DFT results

## W2TeO9 in Cmmm, +1.5% shear strain between [001] and [010]
PBE0@PBE results
calculated bandgap energy: 2.9 eV

## MoWN₂ in P-3m1, no. 164, under 8 GPa pressure
DFT (r2SCAN) results
calculated bandgap energy: 0.0 eV

## Ti₂CN in P-3m1, no. 164
DFT (LDA) results
calculated bandgap energy: 0.0 eV

## NiPtGe in Pm, no. 6, (010) plane strained biaxially by +1.6%, remaining dimensions unchanged
MS2 results
calculated bandgap energy: 0.0 eV